First-principles data

C2NbZr (Pmmn), superlattice period 2 + 2 by PBEsol → formation enthalpy -0.79 eV/atom
GaN2Y (P-4m2) by PBEsol → formation enthalpy -0.90 eV/atom